DFT results

O-vacancy defect near the interface between SiO2 and Si(110), distance to interface 2 = 0.6 Å, in a-SiO2, Si coordination number 2 by HISS (remark: one site in one model; a metastable level in HSE06; not converged with the cell's size; the same calculation in HSE06 missed its lab check) -> energy of the +2/+1 charge transition level above the valence-band maximum of silicon 0.01 eV